DFT results

r2SCAN with HSE06 band edges predicts that antisite Si on the Li sublattice (Si_{Li}) in LiSi2N3 (No. 36) (growth conditions most conducive to defect formation) has a formation energy with Fermi level at valence band top (charge +3) of -4.00 eV, a formation energy with Fermi level at valence band top (charge +2) of -1.29 eV, a formation energy with Fermi level at valence band top (charge +1) of 1.54 eV, a formation energy with Fermi level at valence band top (charge 0) of 5.37 eV, a formation energy with Fermi level at valence band top (charge -1) of 9.86 eV and a formation energy with Fermi level at valence band top (charge -2) of 14.41 eV. r2SCAN+rVV10 predicts that CaNpBr6 (No. 12) has a sizes of spin moments (with spin-orbit coupling, Np) of 2.81 μB. r2SCAN with HSE06 band edges predicts that Ba at the K position (Ba_{K}) in KCa4(BO3)3 (No. 40) has a transition level above valence band (+1/0) of 5.56 eV, a transition level below conduction band (+1/0) of 0.92 eV, a transition level above valence band (0/-1) of 5.58 eV, a transition level below conduction band (0/-1) of 0.91 eV, a transition level above valence band (-1/-2) of 6.33 eV and a transition level below conduction band (-1/-2) of 0.15 eV. r2SCAN meta-GGA predicts that Tl3B3S10(011) (No. 2) (outermost layer Tl, subsurface Tl and TlS2) has an outer atoms move out from slab middle (Tl) of -0.28 Å.